Computed values

Calculations on La1 Sr1 Zn4 (No. 47) with r2SCAN yield an electrons per atom (filled shells, La 5d) of 2.8, a band centre from the Fermi level (filled shells, La 5d) of -1.70 eV, an electrons per atom (filled shells, La 4f) of 0.2, a band centre from the Fermi level (filled shells, La 4f) of -1.08 eV, an electrons per atom (filled shells, Zn 3d) of 10 and a band centre from the Fermi level (filled shells, Zn 3d) of -7.30 eV.

With r²SCAN+rVV10, we obtain for C15H14BrN3O2S (P-1) a hole mass (at 11° from the normal to the ac plane) of 4.2 m_e, a hole mass (at 4° from a) of 9.0 m_e and a hole mass (at 2° from the normal to the ab plane) of 42 m_e.

Calculations on C$_{14}$H$_{11}$F$_2$N$_3$S (No. 2) with r²SCAN+rVV10 shifted to the HSE06 gap yield an onset of direct absorption at 1 per μm of 4.32 eV, a calculated onset above band gap of 0.03 eV, an onset of direct absorption at 10 per μm of 4.32 eV, a direct absorption at 589 nm of 0.00 per μm and an efficiency of an ideal solar cell 0.5 μm thick by direct absorption of 0.0 %.

Calculations on La2 Ni1 P1 (No. 63) with r²SCAN+rVV10 yield an electrons per atom (filled shells, P 3p) of 3.8 and a band centre from the Fermi level (filled shells, P 3p) of -2.42 eV.

With r2SCAN, we obtain for LaLuO3 (Pnma) a gap slope with pressure of -4.4 meV/GPa, a calculated gap slope with log volume of 0.68 eV, a calculated least direct gap slope with log volume of 0.68 eV and a hydrostatic bulk modulus of 154 GPa.

Calculations on Br4 Fr2 I2 Nb1 (No. 139) with r²SCAN+rVV10 yield a mean Bader basin volume (Fr) of 42.1 Å³, a mean Bader basin volume (Nb) of 13.9 Å³, a mean Bader basin volume (I) of 46.6 Å³ and a mean Bader basin volume (Br) of 38.0 Å³.

Calculations on Br6 Fr2 Re1 (No. 225) with r²SCAN+rVV10 yield an electron density of states mass of 2.7 m_e, an effective density of conduction states at 300 K of 1.1e+20 per cm³, a distance to the next conduction band of its spin of 0.10 eV, a hole mass of 2.7 m_e, a hole density of states mass of 3.4 m_e and an effective density of valence states at 300 K of 1.6e+20 per cm³.

Calculations on Ca3Hg2 (P4/mbm) with r2SCAN yield a mean Bader charge (Ca) of 1.25 e and a mean Bader charge (Hg) of -1.87 e.

Calculations on Zr5Al3C (P63/mcm) with r2SCAN yield a plasma frequency of 3.37 eV, a rms Fermi velocity of 3.47 ×10⁵ m/s, a resistivity times mean free path of 16.8 ×10⁻¹⁶ Ω m², a lowest plasma frequency of 2.00 eV, a highest plasma frequency of 5.10 eV and a resistivity times mean free path along best axis of 7.62 ×10⁻¹⁶ Ω m².

With HSE06, we obtain for Ag2 Ge1 Hg1 Se2 Te2 (No. 5) a calculated band gap of 0.6 eV.

Calculations on Ge1 K3 Se3 (No. 12) with r²SCAN+rVV10 yield a mean Bader basin volume (K) of 22.8 Å³, a mean Bader basin volume (Ge) of 16.9 Å³ and a mean Bader basin volume (Se) of 43.4 Å³.

With HSE06, we obtain for SrRu3O12 (R3c) a calculated gap of one spin of 3.96 eV.